DFT results

We ran PBEsol ΔSCF on r2SCAN+rVV10 geometries on a surface O atom (bonded to H and Si, and to Hf of the adsorbate; 0.6 Å below the adsorbate-free surface's top heavy atom) beside the adsorbed product of the step O-H* + (O)2Hf(NEtMe)2* → (O)3Hf(NEtMe)* + HNEtMe (earlier: Hf(NEtMe)4 binds at O-H and loses NEtMe as HNEtMe, then the grafted group loses NEtMe as HNEtMe to another O-H) on a-SiO2 with OH coverage of 4.1 nm⁻² (surface coverage 0.69 nm⁻²) (remark: its lab check passed, but had no case like this; one small patch, and a learned potential made the glass; the surface is metastable, as it has a lower form; the product may have lower forms) and found that its EB(O 1s) (adsorbate-free surface E_vac = 0, calibrated to one experimental line) is 539.22 eV and its O 1s binding energy shift relative to the substrate peak is 1.06 eV.
We ran RPBE//r2SCAN+rVV10 on the etch step (*Ge)2(*SiF)GeF + HF(g) → (*Ge)(*SiF)GeF2 + *GeH (HF breaking the Ge-Ge back bond) on Si0.5Ge0.5(100)-(2×1), with one F on each dimer atom (1.22 nm² cell) (remark: r2SCAN+rVV10 missed its lab check on barriers; one random arrangement of the alloy) and found that its E(TS) − E(adsorbed state) is 1.63 eV, its transition state energy with respect to the separated reactants is 1.51 eV and its activation barrier in the reverse direction is 1.01 eV.
We ran r2SCAN ΔSCF on a vacancy of Ga in β-Ga2O3 (space group C2/m) (charge -3, on the Ga site with 4 O at 1.84 to 1.87 Å, atom: O with 3 Ga at 1.89 to 1.94 Å, 2.0 Å from the defect) (remark: such values missed their lab check) and found that its O 1s binding energy shift with respect to the corresponding site in the pristine bulk is -2.16 eV, its O 1s core-level shift with respect to the site-averaged pristine bulk value is -2.06 eV, its initial-state term of ΔEB(O 1s) (defective minus perfect crystal, same site) is -2.25 eV and its final-state contribution to the O 1s core-level shift relative to the same site in the perfect crystal is 0.09 eV.
We ran PBE0-D3(BJ)//ωB97X-D3(BJ) on the electron-induced heterolytic cleavage SnFBr → SnBr⁺ + F⁻ in the gas phase (remark: not checked against measurements) and found that its thermodynamic energy threshold E_thr at 0 K is 8.80 eV.
When a Ga atom (bonded to 4 O; 3.73 Å from the defect) at an O vacancy holding two H (charge +2; as one H on metal and a hydroxyl; the missing O was bonded to 1 In and 2 Ga; nearest metals Ga at 1.9 Å, Ga at 2.1 Å, In at 2.3 Å, Zn at 2.9 Å and Zn at 3.1 Å) in non-crystalline InGaZnO4 is calculated with LAK on r2SCAN geometries (remark: such values missed their lab check; a learned potential made the glass; includes a lasting rearrangement of the glass; the sign means little, as η is near 1), the ⁷¹Ga C_Q is -6.7 MHz.
We ran r2SCAN on an In atom (neighbours O at 2.06, 2.14, 2.21 and 2.30 Å; H at 1.78 Å; nearest metal In at 3.14 Å; 1.78 Å from the defect) at an O vacancy holding one H (charge -1; as H on metal; the missing O was bonded to 3 In and 1 Zn; nearest metals In at 2.0 Å, In at 2.1 Å, Zn at 2.3 Å, In at 2.5 Å and Zn at 3.3 Å) in non-crystalline In–Ga–Zn oxide with [In]:[Ga]:[Zn] = 2:1:1 (remark: not checked against measurements; a learned potential made the glass; it may ionize in a larger cell; metals trap two of the electrons, and in HSE06 such forms are almost never as stable as charge +1; includes a lasting rearrangement of the glass; without the cell's charged background, about 0.2 eV higher per unit of positive charge; with the core hole its sign may differ) and found that its ΔEB(In 1s, initial state) with respect to the pristine-film In average is 0.18 eV and its change in the atom's initial-state In 1s binding energy on introducing the defect is 0.28 eV.
We ran scalar-relativistic r2SCAN on the helium–manganese neutral-atom pair in isolation (sign convention: + for a positive Mn end, state: lowest found) and found that its dipole moment at R = 2 Å is -1.91 D, its dipole moment at R = 2.2 Å is -1.55 D, its dipole moment at R = 2.4 Å is -1.22 D, its dipole moment at R = 2.6 Å is -0.93 D, its dipole moment at R = 2.8 Å is -0.68 D and its dipole moment at R = 3 Å is -0.48 D.
We ran r2SCAN+rVV10 on a surface Ti atom (bonded to 5 N, and to N of the adsorbate; 0.1 Å below the adsorbate-free surface's top heavy atom) beside intact adsorbed SiMe3(NMe2) on bare TiN(100) surface (surface coverage 0.86 nm⁻²) and found that its minimum Ti–N bond length is 2.08 Å, its maximum Ti–N bond length is 2.13 Å and its titanium–nitrogen bond distance to the adsorbate is 2.53 Å.